According to ωB97X-D3(BJ), gaseous ZrCl3(OiPr)⁺ (doublet, cation of: trichloro(isopropoxo)zirconium) has a zero-point energy of 2.698 eV. According to PBE0-D3(BJ), the gas-phase reaction BiH2Ph → BiH2 + Ph has a Bi-C distance to the leaving ligand in the reactant of 2.238 Å, a total Wiberg-Mayer bond order to the leaving ligand of 0.93, a relaxed force constant of the bond that breaks of 194 N/m, a Bader charge on the leaving ligand in the reactant of -0.33 e and an electronic dissociation energy to unrelaxed fragments of 264 kJ/mol. At the scalar-relativistic r²SCAN level, a single gas-phase pair of neutral Zn and Pb atoms (lowest state found, φ defined by V(r) = (Z_1Z_2e²/4πε_0r)φ(r)) (remark: not checked against measurements) shows a screening function (0.8 Å apart) of 0.0120, a screening function (0.9 Å apart) of 0.00838 and a screening function (1 Å apart) of 0.00588. According to DFT-HSE06, interstitial Hf in diamond cubic Si in Fd-3m (charge +1, spin 3/2, about Td symmetry, nucleus: Si with 4 Si at 2.32 to 2.46 Å and 1 Hf at 2.52 Å, 2.52 Å from the atom with the most spin, mean of 4 alike) has a net spin on the atom (in its Voronoi cell) of 0.077 electrons, a net s spin on the atom (in its PAW sphere) of 0.002 electrons, a net p spin on the atom (in its PAW sphere) of -0.006 electrons and a net d spin on the atom (in its PAW sphere) of 0.017 electrons. At the ωB97M-V//ωB97X-D3(BJ) level, gaseous GaMe2(hfac) (name: (hexafluoroacetylacetonato)dimethylgallium) shows a C 2p share of the extra electron's orbital in the relaxed anion of 63 %, a O 2p share of the extra electron's orbital in the relaxed anion of 28 %, a F 2p share of the extra electron's orbital in the relaxed anion of 5 % and a root-mean-square radius of the extra electron's orbital in the relaxed anion of 2.0 Å. According to CCSD(T)//ωB97X-D3(BJ), the gas-phase dissociative ionization e⁻ + BCl(OH) → B(OH)⁺ + Cl + 2 e⁻ (remark: not checked against measurements) has a thermochemical threshold energy at 0 K of 12.76 eV. According to DD-PBE0, O at an interstitial site in a-Ga2O3 (site that forms a peroxide in charge state 0, with O–Ga bond lengths of 1.93 and 1.96 Å for one O and 2.03 and 2.12 Å for the other, EF at the CBM, referenced to ½O2) (remark: a learned potential made the glass; not checked against measurements, and a related check on crystals missed; one site in one model) has a formation energy (charge 0) of 1.27 eV and a formation energy (charge -2) of -3.34 eV. At the r²SCAN+rVV10 level, Ca-doped polar orthorhombic Hf0.5Zr0.5O2 (Pca2₁) with Ca on 3.12% of cation sites and charge-compensating vacancies on 1.56% of O sites ((001)-oriented film, ε = +1% (biaxial), one Zr16Hf15CaO63 special quasirandom structure, monodomain, x1 along the long cell axis, x3 along P referenced to fluorite) (remark: not checked against measurements) shows an elastic constant C44 of 85 GPa, an elastic constant C55 of 78 GPa and an elastic constant C66 of 111 GPa. According to r²SCAN+rVV10, a Si atom (in C5H13O2Si; bonded to 2 O and C, and to 2 O of the surface) of the adsorbed product of the step O-H* + Si(nPr)(OMe)3 → O-Si(nPr)(OMe)2* + MeOH on hydroxylated monoclinic HfO2(-111), with 2.3 terminal OH and 2.3 bridging OH per nm² (coverage 0.76 per nm²) (remark: the product may have lower forms) has a shortest bond length Si-O of 1.75 Å, a longest bond length Si-O of 1.78 Å, a bond length Si-C of 1.90 Å, a shortest bond length Si-O (to the surface) of 1.65 Å, a longest bond length Si-O (to the surface) of 1.86 Å and a height above the adsorbate-free surface's top heavy atom of 0.5 Å. According to r²SCAN+rVV10//rev-vdW-DF2, the reaction CO2* → CO* + O* on Ir(111) precovered with 5.8 CO per nm² (1.03 nm² cell) (remark: not checked against measurements) has a reaction energy (each species adsorbed separately) of -0.69 eV. At the DFT-HSE06 level, Mg on Si's site in 4H-SiC in P63mc (in its lowest form at each charge) (remark: not checked against measurements) shows a change in formation energy at a hydrostatic volume change of -1.5% (charge -1, Fermi level at the valence band top) of 170 meV, a change in formation energy at a hydrostatic volume change of +1.5% (charge -1, Fermi level at the valence band top) of -169 meV, a change in formation energy at -2% biaxial strain in the (001) plane (charge -1, Fermi level at the valence band top) of 279 meV, a change in formation energy at +2% biaxial strain in the (001) plane (charge -1, Fermi level at the valence band top) of -503 meV, a change in formation energy at -1% strain under uniaxial stress along [100] in the most favourable orientation (charge -1, Fermi level at the valence band top) of -18 meV and a change in formation energy at +1% strain under uniaxial stress along [100] in the most favourable orientation (charge -1, Fermi level at the valence band top) of -149 meV. According to DFT-r2SCAN, an O atom (bonded to 3 In and 1 Zn at 2.00 to 2.33 Å) in amorphous In-Ga-Zn oxide (In:Ga:Zn = 3:1:2) (defect-free, quenched sample 1) (remark: such values missed their lab check; a learned potential made the glass; the sign means little, as η is near 1) has a quadrupole coupling C_Q of ¹⁷O of -2.58 MHz and a field-gradient asymmetry η of 0.90. According to ωB97X-D3(BJ), the homogeneous gas-phase ligand metathesis InCl3 + SiH3N(CH3)2 → In(N(CH3)2)Cl2 + SiH3Cl has a In-N distance (new bond in the first product) of 1.98 Å, a In-N Mayer bond order (new bond in the first product) of 1.10, a Hirshfeld charge on the In in the first product of 0.66 e, a Si-Cl distance (new bond in the second product) of 2.05 Å, a Si-Cl Mayer bond order (new bond in the second product) of 1.13 and a Hirshfeld charge on the Si in the second product of 0.34 e. At the transition-state theory on r²SCAN+rVV10 level, the reaction O-H* + Ru(tmm)(CO)3 → O-Ru(CO)3(tmm·H)* (Ru(tmm)(CO)3 = tricarbonyl(trimethylenemethane)ruthenium) at a full inhibitor layer of 1,2,4-triazole (bound by triazole + OH* → C2H2N3* + H2O; 3.4 per nm²) on amorphous SiO2 with 4.1×10¹⁴ OH/cm² (10 Pa gas pressure, 1.45 nm² cell) (remark: not checked against measurements; an unconfirmed saddle; one patch of a glass that a learned potential made; the product can fall back, so it assumes a further step that takes 1 s; the slab has a lower form; with estimated vibrations) shows a log10 of the net rate per site in s⁻¹, ignoring competing reactions (150 °C) of -34.9, a log10 of the net rate per site in s⁻¹, ignoring competing reactions (250 °C) of -31.0 and a log10 of the net rate per site in s⁻¹, ignoring competing reactions (350 °C) of -28.3. At the ωB97M-V/SMD//B3LYP-D4 with no outer waters and a literature proton hydration energy level, the aqueous equilibrium C6H10NO6⁺ ⇌ C6H9NO6 + H⁺ (ligand, in any protonation state: nitrilotriacetate) (remark: this method missed its lab check; the method's mean absolute error on like measurements is 3.0 log units) shows a pKa at 25 °C of -0.5 and a standard Gibbs energy of reaction at 25 °C of -2.8 kJ/mol. According to ωB97M-V//ωB97X-D3(BJ), GeH2⁻ formation through loss of neutral H2O in DEA to gaseous GeH2(OH2) (remark: not checked against measurements) has a thermochemical threshold energy at 0 K of -0.53 eV.